compound	symmetry	functional	result	observed
Na9TlCaPdSc4O14	#2	DFT-r2SCAN	density ρ 4.18 g/cm3; energy above the convex hull of competing phases 40 meV/atom; cohesion energy 4.81 eV/atom	-
Mg4CdS5	#36	DFT-r2SCAN	density ρ 2.65 g/cm3; energy above the convex hull of competing phases 19 meV/atom; cohesion energy 3.75 eV/atom	-
CrF2	#60	r2SCAN+U	density ρ 3.90 g/cm3; energy above the convex hull of competing phases 19 meV/atom	CrF2 (P21/c): density = 3.79 g/cm³ (298 K)
Sc5GeTe5	#12	r2SCAN+rVV10	density ρ 5.39 g/cm3; energy above the convex hull of competing phases 17 meV/atom; cohesion energy 4.78 eV/atom; N(EF) 0.27 per eV per atom	-
1T-ZrSe2	#164	r2SCAN+rVV10	density ρ 5.38 g/cm3; energy above the convex hull of competing phases -127 meV/atom; cohesion energy 5.36 eV/atom	density = 5.48 g/cm³ (hexagonal), cohesive energy = 5.09 eV per atom (heats of formation)
SiC	#148	DFT-r2SCAN	density ρ 2.33 g/cm3; energy above the convex hull of competing phases 423 meV/atom; cohesion energy 6.02 eV/atom	SiC (hexagonal, P63mc): density = 3211 kg/m³ (298 K); SiC (zincblende, F-43m): cohesive energy = 6.15 eV per atom
MgZnBe2S4	I-4	r2SCAN+rVV10	density ρ 2.83 g/cm3; energy above the convex hull of competing phases 49 meV/atom; cohesion energy 4.18 eV/atom	-
LiB	#166	DFT-r2SCAN	density ρ 1.28 g/cm3; cohesion energy 4.07 eV/atom; N(EF) 0.156 per eV per atom	-
Li3Mn4As4	#111	DFT-r2SCAN	density ρ 4.21 g/cm3; energy above the convex hull of competing phases 61 meV/atom; cohesion energy 3.25 eV/atom; N(EF) 0.40 per eV per atom	-
WO3	#57	DFT-HSE06	density ρ 6.94 g/cm3	WO3 (P21/c): density = 7.27 g/cm³ (X-ray density)
Pt5P5HS5Cl2	Cc	DFT-r2SCAN	density ρ 6.08 g/cm3; energy above the convex hull of competing phases 7 meV/atom; cohesion energy 4.26 eV/atom	-
ScMgAl2	#123	r2SCAN+rVV10	density ρ 2.76 g/cm3; energy above the convex hull of competing phases 37 meV/atom; cohesion energy 3.74 eV/atom; N(EF) 0.29 per eV per atom	-
Hf3TiO8	P-43m	DFT-PBEsol	density ρ 9.27 g/cm3; energy above the convex hull of competing phases 33 meV/atom	-
Ba3La2Ge2Se4	R3m	r2SCAN+rVV10	density ρ 5.66 g/cm3; energy above the convex hull of competing phases 66 meV/atom; cohesion energy 4.98 eV/atom; N(EF) 0.30 per eV per atom	-
CsLiMg3Bi2Se	Aem2	r2SCAN+rVV10	density ρ 4.81 g/cm3; energy above the convex hull of competing phases 37 meV/atom; cohesion energy 2.74 eV/atom	-
Nb11Bi2	#139	DFT-PBEsol	density ρ 9.46 g/cm3; energy above the convex hull of competing phases 21 meV/atom; N(EF) 1.00 per eV per atom	-
KSnAsTe	#127	r2SCAN+rVV10	density ρ 4.78 g/cm3; energy above the convex hull of competing phases 95 meV/atom; cohesion energy 2.99 eV/atom	-
SrHo2Te3	#194	DFT-r2SCAN	density ρ 7.06 g/cm3; N(EF) 0.291 per eV per atom	-
PdCu4Cd4In	R3m	DFT-r2SCAN	density ρ 9.54 g/cm3; energy above the convex hull of competing phases 73 meV/atom; cohesion energy 2.70 eV/atom; N(EF) 0.25 per eV per atom	-
BaCaSi	Pnma	DFT-r2SCAN	density ρ 3.44 g/cm3; energy above the convex hull of competing phases -39 meV/atom; cohesion energy 3.46 eV/atom	-
Mg6ZnBe5Si6O24	P1	DFT-r2SCAN	density ρ 2.98 g/cm3; energy above the convex hull of competing phases 37 meV/atom; cohesion energy 5.95 eV/atom	-
Sc3C2O	P-3m1	DFT-r2SCAN	density ρ 3.95 g/cm3; energy above the convex hull of competing phases 142 meV/atom; N(EF) 0.29 per eV per atom	-
WSeS	#58	r2SCAN+D4	density ρ 8.35 g/cm3; energy above the convex hull of competing phases -1 meV/atom	-
Be2CrTe3	#131	DFT-r2SCAN	density ρ 4.98 g/cm3; energy above the convex hull of competing phases 88 meV/atom; cohesion energy 3.35 eV/atom	-
Tl2HgS4	P212121	r2SCAN+rVV10	density ρ 6.84 g/cm3; energy above the convex hull of competing phases 35 meV/atom; cohesion energy 2.77 eV/atom	-
RbK3PbGe3	P-43n	DFT-r2SCAN	density ρ 3.64 g/cm3; energy above the convex hull of competing phases 11 meV/atom; cohesion energy 2.52 eV/atom	-
Magnéli phase Ti5O9	-	r2SCAN+U	density ρ 4.25 g/cm3; energy above the convex hull of competing phases 2 meV/atom	density = 4.31 g/cm³ (triclinic, X-ray density)
Ta16B15	Cmm2	DFT-r2SCAN	density ρ 14.15 g/cm3; energy above the convex hull of competing phases 39 meV/atom; cohesion energy 7.92 eV/atom; N(EF) 0.21 per eV per atom	-
KP3	#1	LAK	density ρ 1.93 g/cm3; energy above the convex hull of competing phases 22 meV/atom	-
Ba3C4N2	#14	DFT-r2SCAN	density ρ 4.55 g/cm3; energy above the convex hull of competing phases -37 meV/atom; cohesion energy 5.66 eV/atom	-
Ni3ZnAl2	#123	DFT-r2SCAN	density ρ 7.00 g/cm3; energy above the convex hull of competing phases 0 meV/atom; cohesion energy 4.31 eV/atom; N(EF) 0.45 per eV per atom	-
YCl2	P63/mmc	DFT-PBEsol	density ρ 3.36 g/cm3; energy above the convex hull of competing phases 51 meV/atom; N(EF) 0.36 per eV per atom	-